Q: What does optB88-vdW//rev-vdW-DF2 give for the reaction CoCp2* → Co(Cp)* + (Cp)* on Co/Si-terminated CoSi(100) precovered with 6.4 Cl per nm² (surface cell area 1.56 nm²) (remark: the same calculation in rev-vdW-DF2 missed its lab check on clean surfaces' barriers; includes a transfer of charge that depends on the cell, and is probably overstated; DFT didn't follow the whole path)?
A: The reaction barrier measured from the adsorbed reactant is 2.33 eV.

Q: What does RPBE//rev-vdW-DF2 give for the reaction BH2OC(CF3)(CHC(CF3)(O))* → hfac* + BH2* on Rh(211) (hfac: hexafluoroacetylacetonate) (remark: a lower, chelated state may have been missed)?
A: The reaction barrier measured from the adsorbed reactant is 0.93 eV.

Task: estimate the optB88-vdW//rev-vdW-DF2 result for conversion of the ring species cyclo[C(CH₂CH₃)(SiH₃)CHCHCHCH]* to cyclo[C(CH₂CH₃)(SiH₂)CHCHCHCH]* with release of H* onto Co/Si-terminated CoSi₂(110) (remark: the same calculation in rev-vdW-DF2 missed its lab check; the barrier may be too low, as DFT didn't follow the whole path; it probably has a faster way to split).
Answer: reaction barrier measured from the adsorbed reactant 0.84 eV and apparent activation energy relative to the gas-phase reactant -0.56 eV

Q: What does r2SCAN+rVV10//rev-vdW-DF2 give for the reaction Hf(NH3)F4* → Hf(NH2)F4* + H* on Hf/N-terminated HfN(100) (remark: the same calculation in rev-vdW-DF2 missed its lab check)?
A: The reaction barrier measured from the adsorbed reactant is 1.08 eV.

Task: estimate the RPBE//rev-vdW-DF2 result for hydrogen loss from adsorbed CH₃CH₂C (CH₃CH₂C* → CH₃CHC* + H*) on the Si/Ti-terminated C54-TiSi₂(131) slab with bulk axes a < b < c.
Answer: reaction barrier measured from the adsorbed reactant 0.57 eV

Q: What does rev-vdW-DF2 give for CH₃CH_ads → CH₂CH_ads + H_ads on aluminum-terminated Ni₂Al₃(10-11) (remark: this method missed its lab check)?
A: The reaction barrier measured from the adsorbed reactant is 1.06 eV.

Task: estimate the r2SCAN+rVV10//rev-vdW-DF2 result for the ligand dissociation step Al(N(CH₃)₂)2L* → Al(N(CH₃)₂)L* + N(CH₃)₂* (L = N,N'-dimethylacetamidinate) on Al/Ru-terminated RuAl(110) (Me-amd: N,N'-dimethylacetamidinate) (remark: the same calculation in rev-vdW-DF2 missed its lab check; the slab's lower magnetic state isn't used).
Answer: reaction barrier measured from the adsorbed reactant 0.42 eV and apparent activation energy relative to the gas-phase reactant -2.62 eV

Q: What does rev-vdW-DF2 give for the reaction Ru(C2H5)Cp(CO)2* → Ru(C2H4)Cp(CO)2* + H* on Ru(0001) precovered with 7.5 NH per nm² (1.59 nm² cell) (remark: this method missed its lab check on clean surfaces' barriers; the layer has a lower arrangement that the search missed)?
A: The reaction barrier measured from the adsorbed reactant is 1.13 eV.

Task: estimate the rev-vdW-DF2 result for the reaction Al(N(CH3)2)I2* → Al(N(CH3)2)I* + I* on Al/Cu-terminated η2-CuAl(001) (axes b < c < a) (remark: this method missed its lab check).
Answer: reaction barrier measured from the adsorbed reactant 0.31 eV and apparent activation energy relative to the gas-phase reactant -2.50 eV

Q: What does rev-vdW-DF2 give for the reaction Ir(EtCp)(chd)* → Ir(cyclo[C(CHCH3)CHCHCHCH])(chd)* + H* on Ir(111) precovered with 5.6 CO per nm² (1.61 nm² cell, chd: 1,3-cyclohexadiene) (remark: this method missed its lab check on clean surfaces' barriers)?
A: The reaction barrier measured from the adsorbed reactant is 0.79 eV and the coverage-induced shift of the transition-state energy from its clean-surface value, both relative to the gas phase is 0.26 eV.

Task: estimate the r2SCAN+rVV10//rev-vdW-DF2 result for the reaction AlH3(N(CH3)3)* → AlH3* + N(CH3)3* on Al-terminated Al3Ti(110) precovered with 15.0 F per nm² (1.4 nm² cell) (remark: the same calculation in rev-vdW-DF2 missed its lab check on clean surfaces' barriers; the surface itself rearranges; the layer rearranges into a lower form than its reference; an adsorbed state may be short-lived; it may split as it lands; counts from the reactant's rearranged layer; may include a further rebuilding of the surface).
Answer: reaction barrier measured from the adsorbed reactant 1.50 eV

Q: What does r2SCAN+rVV10//rev-vdW-DF2 give for the reaction Ni(tmeda)Cl* → Ni(tmeda)* + Cl* on Al-terminated NiAl(100) (tmeda: tetramethylethylenediamine) (remark: the same calculation in rev-vdW-DF2 missed its lab check)?
A: The reaction barrier measured from the adsorbed reactant is 0.23 eV.

Task: estimate the RPBE//rev-vdW-DF2 result for the reaction AlH3(N(CH3)3)* → AlH2(N(CH3)3)* + H* on Al-terminated Al3Ta(110) precovered with 7.2 Br per nm² (1.4 nm² cell) (remark: the surface itself rearranges; the layer has a lower arrangement that the search missed; may include a further rebuilding of the surface; the reactant is unbound in this method, so this means little).
Answer: reaction barrier measured from the adsorbed reactant 1.05 eV

Task: estimate the r2SCAN+rVV10//rev-vdW-DF2 result for SiCl₄* → SiCl₃* + Cl* over Si-terminated NbSi₂(10-12) in the presence of 3.3 N(CH₃)₂ per nm² (surface cell area 1.53 nm²) (remark: the same calculation in rev-vdW-DF2 missed its lab check on clean surfaces' barriers; the search may have missed a lower arrangement of the layer).
Answer: reaction barrier measured from the adsorbed reactant 1.00 eV, apparent activation energy relative to the gas-phase reactant 0.52 eV and coverage-induced shift of the transition-state energy from its clean-surface value, both relative to the gas phase 0.39 eV

Q: What does r2SCAN+rVV10//rev-vdW-DF2 give for the elementary step N₂O* → N₂* + O* on Cl-covered Mo(110) with 8.9 preadsorbed Cl atoms per nm² (surface cell area 1.12 nm²) (remark: the same calculation in rev-vdW-DF2 missed its lab check on clean surfaces' barriers; the layer rearranges into a higher form than its reference, and a lower one may exist; an adsorbed state may be short-lived; the barrier may be far too high, as the path may not begin at the reactant's lowest pose)?
A: The reaction barrier measured from the adsorbed reactant is 0.46 eV.

Task: estimate the RPBE//rev-vdW-DF2 result for the reaction SiH₂Cl₂* → SiHCl₂* + H* on Ru/Si-terminated CsCl-type RuSi(110) with 6.2 CO per nm² preadsorbed (surface cell area 0.97 nm²) (remark: the reactant is unbound in this method, so this means little).
Answer: reaction barrier measured from the adsorbed reactant 0.68 eV